Calculated properties

Tl2HgSiTe4 in #121 by mBJ => computed band gap 1.0 eV
Ga3Al2P3Sb2(11-20) surface in #160, 8.1 Å thick film by optPBE-vdW => computed band gap 1.0 eV
Al2SeSTe in #9 by HSE06 hybrid DFT => computed band gap 3.5 eV
AuIn, film with its surfaces parallel to the (001) planes, ca. 13 Å thick, outermost indium exchanged for silver by r2SCAN meta-GGA => computed band gap 0.0 eV
Fe3AlSi2 in #123 by HSE06 hybrid DFT => computed band gap 0.0 eV
La3Au2Si4(010) surface in #12, 4.2 Å thick film by BEEF-vdW => computed band gap 0.0 eV
LaPdGeP in #129 by HSE06 hybrid DFT => computed band gap 0.0 eV
Ga4AlPSb4(100) surface in #44, 8.5 Å thick film by DFT (PBEsol) => computed band gap 0.3 eV
SnGe3C6 in R3m by HSE06 hybrid DFT => computed band gap 0.0 eV
CdZn4S4Se(100) surface in #119, 3.9 Å thick film by HSE06 hybrid DFT => computed band gap 3.4 eV
Rb5AuO2Te in #123 by HSE06 hybrid DFT => computed band gap 2.3 eV
Ag2SnSe3, (010) film, about 13 Å thick ({110} on the underlying cubic axes), with Te for the outermost Se by HSE06 hybrid DFT (remark: doubtful) => computed band gap 0.2 eV